gaseous FeCp(SiH3)(CO)2⁺, doublet, cation of: dicarbonyl(cyclopentadienyl)(silyl)iron by ωB97X-D3(BJ) -> Hirshfeld spin population on the silyl ligand -0.04, Hirshfeld spin population on each carbonyl ligand 0.03